Computed values

* Ni₂Rh₆Pt (C2/m, monoclinic): DFT (r2SCAN) bulk resistivity times mean free path along the axis where the product is largest 8.56 ×10⁻¹⁶ Ω m², spin polarization P of the electric current -30 %
* La₂Ni₃PtSb₄ (P4̄m2, tetragonal): DFT (r2SCAN) average interband contribution to Im(ε) in the 800–2500 nm range 32
* RbPbRhF6 (Imma): r2SCAN shifted to the HSE06 gap direct absorption edge (α = 1 μm⁻¹) 3.19 eV, computed blueshift of the absorption onset from the bandgap 0.24 eV, direct absorption edge (α = 10 μm⁻¹) 6.36 eV, optical absorption coefficient for vertical transitions at a wavelength of 589 nm 0.00 per μm, ideal solar cell efficiency for a 0.5 μm thick absorber with direct absorption only 2.6 %
* Tl₂PbCr₂O₈ (R3̄m, rhombohedral): DFT (r2SCAN) computed minimum vertical gap between the valence and conduction bands 2.54 eV, computed E_gap with SO coupling 2.11 eV
* CePdSn (Pnma, orthorhombic): DFT (r2SCAN) (remark: metallic, and in good metals electrons carry most of the heat) B/G 2.53, longitudinal speed of sound 3.84 km s⁻¹, shear sound velocity 1.96 km s⁻¹, average sound velocity 2.19 km s⁻¹, Debye temperature 227 K, lower limit of lattice thermal conductivity 0.52 W/m·K
* La3MnO6 (Cmc21): hybrid DFT (HSE06) computed VBM–CBM gap 2.25 eV
* Sc₄HfCo₅ (P4/mmm, tetragonal): DFT (r2SCAN) real relative permittivity (n² − k²) at 633 nm 9.6, ε_2 at 633 nm 14
* C₁₀H₁₀AgN₃O₅ (P1̄, triclinic): r2SCAN+rVV10 energy separation between the two highest valence bands 0.01 eV